formula	symmetry	case	observed	method	remark	mean electron mass [m_e]
Ge2SnSiO8	No. 44	-	-	DFT-PBEsol	-	0.25
P	No. 166	at 6 GPa	P (black phosphorus, Cmce) at ambient pressure: electron mass 0.38 m_e (single crystal, cyclotron mass, field perpendicular to ab plane, 10.4 meV, cyclotron resonance)	HSE06+D3	-	0.21
C10H6As4Se4	Fmmm	-	-	SCAN+rVV10	-	0.41
C4H16Cl6N2Pt	No. 71	at 2 GPa	-	r²SCAN+D3(BJ)	doubtful	1.24
Ca4H6BrCl	C2/m	+1.5% uniaxial strain along [010]	-	DFT-PBEsol	doubtful	0.56
ordered MgS0.2Te0.8	No. 44	-	-	DFT-r2SCAN	-	0.25
corundum-type In2O3	No. 167	+1.5% shear strain between [0001] and [1-100]	unstrained In2O3 (Ia-3): electron mass 0.3 m_e (density-of-states)	DFT-r2SCAN	doubtful: the differences between the cells may be largely numerical noise or rounding	0.19
Na4CdAs2	R-3m	-	-	TASK	-	0.26
α-MoO3	Pnma	-	-	rev-vdW-DF2	-	0.93
BaBe2ZnB2O6F2	No. 147	at 4 GPa	-	DFT-PBEsol	-	0.63
LaBiAl2O6	No. 44	-	-	DFT-PBEsol	-	0.35
RbCrSe2O8	P-3	on the lattice of RbCrS2O8	-	DFT-r2SCAN	-	2.79
SiCl2F3I	Cmce	-	-	N12	-	1.91
NaAlTe2	No. 122	-	-	DFT (LDA)	-	0.19
SnCd2HgS4	I-42m	-	-	rMS-RPBEl	-	1.62
Mg2Cd5Te7	R3m	+2.25% biaxial strain in the (0001) plane	-	DFT-r2SCAN	-	0.11
OsO2F4	P61	+1.5% biaxial strain in the (0001) plane	-	r²SCAN+rVV10+SOC	doubtful	6.37
SrCaZr3O8	Cm	-	-	DFT-HSE06	-	1.12
C10H10Cl2HgN6O2	No. 2	-	-	rVV10	doubtful	4.64
C6H4BrNO	No. 14	at 4 GPa	-	rVV10	-	2.85
Ag4SiGeS6	No. 8	at 2 GPa	-	DFT-r2SCAN	-	0.25
CuAu-type CuGaS2	-	-	CuGaS2 (I-42d): electron mass 0.13 m_e (phase-shift-difference)	DFT-PBEsol	-	0.10
In4AsP3S8Se8	C2	-	-	DFT-PBEsol	-	0.96
C2HBr5	No. 62	at 1.5 GPa	-	r²SCAN+rVV10+SOC	-	1.14
Na4Y2ScInSe8	C2/m	-	-	DFT-PBEsol	-	0.16
Al3GaS4F4	No. 156	-	-	DFT (LDA)	-	0.35
RbIBr2	No. 166	+2.4% uniaxial strain along [0001], other dimensions held	-	DFT-PBEsol	-	0.76
BaSrZr3O8	Cm	-	-	DFT-HSE06	-	1.58
GeF4	No. 15	-	-	HSE06+D3(BJ)	-	0.72
C6Cl4Te6Ru2	No. 12	at 2 GPa	-	DFT-HSE06	doubtful	0.60
HgAlBr4	No. 2	-	-	DFT (LDA)	-	0.99
LuSiO	No. 166	-	-	optB88-vdW	-	0.73